Computed values

compound; space group; case; theory; result; lab value
AlGa2Mg2; P4/mbm, no. 127; wavelength: 250, thickness: 10; DFT-PBEsol; "yellowness (b*) 1; C* 3; flat-surface absorptance averaged over the solar spectrum 21 %; visible light transmittance of a film 10 nm thick 11 %; width of the energy window where the principal components of Re ε differ in sign 0.00 eV; reflectance difference between polarizations at 250 nm 14 points"; -
NbO2I; P4mm, no. 99; -; r2SCAN, of the electrons alone; "RI 2.380; optical anisotropy Δn 0.087"; -
InLaLi2; Fm-3m, no. 225; -; DFT-r2SCAN; "density ρ 4.90 g/cm^3; decomposition energy ΔE_d (compound minus competing phases) -55 meV atom⁻¹; E_coh per atom 2.78 eV/atom; DOS at the Fermi level 0.22 per eV per atom"; -
Na2Nb2TeS3; R3m; temperature: 300; DFT-r2SCAN; "Γ_4ph/Γ_total of heat-carrying phonons at 300 K (r2SCAN, BTE) 7 %; mean free path above which phonons carry half of the heat at 300 K (Boltzmann transport, r²SCAN) 31.4 nm"; -
K2NiF4-type Rb2MgF4; I4/mmm; -; DFT-r2SCAN; "directionally averaged lattice thermal conductivity κ_l at 300 K for a monoisotopic composition (Peierls–Boltzmann equation, r2SCAN) 3.46 W m⁻¹ K⁻¹; Γ_4ph/Γ_total of heat-carrying phonons at 300 K (r2SCAN, BTE) 10 %"; -
KGaSe2; C2/c; temperature: 300; Boltzmann equation in PET-OMAD, on a structure that the potential relaxed and DFT didn't; "directionally averaged lattice contribution to the thermal conductivity at 300 K (MLFF + BTE) 0.84 W m⁻¹ K⁻¹; phonon thermal conductivity in the direction of highest conductivity at 300 K from Boltzmann transport calculations with an ML potential 1.65 W m⁻¹ K⁻¹; lowest directional lattice thermal conductivity at 300 K from the Boltzmann transport equation with a machine-learning interatomic potential 0.44 W m⁻¹ K⁻¹; κ_ph anisotropy ratio (max/min, 300 K, MLFF + BTE) 3.77; orientation-averaged phonon thermal conductivity at 300 K excluding phonon-isotope scattering (BTE with MLIP force constants) 0.85 W m⁻¹ K⁻¹; mean frequency-normalised phonon linewidth at 300 K from MLIP-based Boltzmann transport 7.0 %"; -
HgO; P63mc; -; rev-vdW-DF2; "density ρ 10.11 g/cm^3; DOS at the Fermi level 0.063 per eV per atom"; HgO (red, orthorhombic, Pnma): density 11.1 g/cm³ (298 K)
WTlKO4; P-1, no. 2; -; DFT-r2SCAN; "pressure dependence of the mean index of refraction d⟨n⟩/dP 32.78 10⁻³ per GPa; maximum stress-optic coefficient 43.06 per TPa; maximum acousto-optical figure of merit n⁶p²/(ρv³) for longitudinal sound waves 84.28 10⁻¹⁵ s³/kg; Brillouin figure (n⁷p²/ρv)_max 437.5 10⁻⁹ m² s/kg"; -
CuNiSrAs2; I-4m2, no. 119; -; phonons alone in r2SCAN, at 300 K; electron mean free path λ at 300 K (r2SCAN) 5.0 nm; -
WLi4O5; Cc, no. 9; -; r2SCAN+U, harmonic; "r2SCAN+U frequency of the lowest zone-center optical mode (imaginary reported as negative) 78 1/cm; ω_max(Γ) (r2SCAN+U, no LO-TO splitting) 845 1/cm; minimum phonon frequency over cell-doubling q-points calculated with r2SCAN+U (negative values indicate imaginary modes) 48 1/cm; r2SCAN+U most negative phonon frequency (0 if no imaginary modes) 0 1/cm; highest lattice vibrational frequency from r2SCAN with a Hubbard U correction 861 1/cm; r²SCAN+U mean phonon frequency ⟨ω⟩ 396 1/cm"; -
AsOI; P21; -; r2SCAN+D4; volume 26.9 Å³/atom; -
HfBa2PoO6; R-3, no. 148; -; DFT-r2SCAN; volume 15.8 Å³/atom; -
PtAc2O2; I4/mmm, no. 139; -; DFT-HSE06; volume 22.1 Å³/atom; -
AgMgLa; P-62m, no. 189; -; PBEsol with the coupling to phonons; Sommerfeld constant γ 11.91 mJ/(mol K²); -
GeAs2Te4; R-3m; -; r2SCAN+rVV10; formation energy from the elements 0.00 eV/atom; -
ZnRb2O2; I4/mmm, no. 139; -; r2SCAN+rVV10; total magnetic moment per atom 0.00 Bohr magnetons per atom; -